First-principles data

Crystal	Symmetry	Functional	Shear modulus [GPa]	Young's modulus [GPa]
Ti2TlC	P63/mmc	r²SCAN	96	234